[optB88-vdW//rev-vdW-DF2] HMe-amd adsorbed on Al/Ni-terminated NiAl(110), HMe-amd: N,N'-dimethylacetamidine (remark: the same calculation in rev-vdW-DF2 missed its lab check on binding energies): Gibbs free energy change on adsorption (harmonic) at 200 °C and 10 Pa = 0.20 eV, Gibbs free energy change on adsorption (harmonic) at 300 °C and 10 Pa = 0.52 eV, Gibbs free energy change on adsorption (harmonic) at 400 °C and 10 Pa = 0.84 eV
[r2SCAN+rVV10] non-crystalline TiO2 with 4.1 surface OH groups per square nanometer, reaction C2H3O2* + H2O → AcOH + OH* at a full inhibitor layer of acetic acid (bound by AcOH + OH* → C2H3O2* + H2O; 4.1 per nm²), surface cell area 1.46 nm² (remark: one patch of a glass that a learned potential made): dTS(H–O) of the bond formed in the reaction = 1.27 angstrom, dTS(O–Ti) of the bond formed in the reaction = 2.25 angstrom, O–H separation at the saddle point for the bond that breaks = 1.16 angstrom, C–Ti separation at the saddle point for the bond that breaks = 3.02 angstrom, smallest of the 3 scissile oxygen–titanium bond distances at the transition state = 2.01 angstrom, longest of the 3 scissile O–Ti bond lengths in the TS geometry = 3.80 angstrom
[B3LYP-D4/C-PCM with no outer waters] aqueous [CoCl3(OH)(H2O)2]⁻, octahedral, singlet (remark: a closed shell was kept, though an open one is lower): max. harmonic vib. freq. = 3800 cm-1
[DFT (LDA)] tetragonal (P42/nmc) HfO2 with Y on 12.5% of the cation sites and compensating vacancies on 3.12% of the O sites, with the dopants filling adjacent cation planes in turn, normal to the polar phase's a axis, fully relaxed Hf28Y4O62 supercell (remark: the tetragonal cell is distorted, and is tetragonal only on average): minimum pseudocubic lattice parameter = 5.036 angstrom, median of the three pseudocubic lattice parameters = 5.065 angstrom, longest pseudocubic axis = 5.094 angstrom
[B2GP-PLYP-D3(BJ)//ωB97X-D3(BJ)] the gas-phase dissociative ionization e⁻ + MgCl(NMe2) → MgCl + NMe2⁺ + 2 e⁻ (remark: not checked against measurements; a ground state's spin is unsure; the ion is taken intact, though it has a lower isomer): 0 K thermochemical limit for the reaction = 11.63 eV
[hybrid DFT (HSE06)] cristobalite-like germanium diselenide (I-42d, no. 122), P interstitial (P(i)) (remark: a lower state may be missing; a further charge may be stable; this method missed its lab check): highest stable defect charge state = 1 e, lowest stable defect charge state = -1 e
[transition-state theory with Eckart tunneling on ωB97M-V//ωB97X-D3(BJ)] gas-phase abstraction Ru(PhEt)(chd) + CH3 → Ru(cyclo[C(CHCH3)CHCHCHCHCH])(chd) + CH4, PhEt: ethylbenzene, chd: 1,3-cyclohexadiene (remark: not checked against measurements): log₁₀ of the second-order rate constant (cm³ molecule⁻¹ s⁻¹) in the infinite-pressure limit at 100 °C = -18.4, log₁₀ of the second-order rate constant (cm³ molecule⁻¹ s⁻¹) in the infinite-pressure limit at 200 °C = -17.5, log₁₀ of the second-order rate constant (cm³ molecule⁻¹ s⁻¹) in the infinite-pressure limit at 300 °C = -16.8, log₁₀ of the second-order rate constant (cm³ molecule⁻¹ s⁻¹) in the infinite-pressure limit at 400 °C = -16.2
[scalar-relativistic r2SCAN] free pair of neutral strontium and cadmium atoms, b = 0 trajectory on the lowest electronic state found, as a function of relative translational energy (remark: not checked against measurements): apsis of the collision at 1 eV = 2.678 angstrom, apsis of the collision at 3 eV = 2.266 angstrom, apsis of the collision at 10 eV = 1.844 angstrom, apsis of the collision at 30 eV = 1.503 angstrom, apsis of the collision at 100 eV = 1.179 angstrom, apsis of the collision at 300 eV = 0.925 angstrom